{"compound": "(V_As + 2F) defect near the Al2O3/In0.5Ga0.5As(001) interface with cation termination of the In0.5Ga0.5As", "system": "2.0 Å into the In0.5Ga0.5As from interface 1, the upper cation-terminated (001) face of In0.5Ga0.5As against Al2O3", "method": "HISS", "remark": "one site in one model; shallow levels aren't counted", "stable charge state for EF from EV to EC in In0.5Ga0.5As [e]": 1}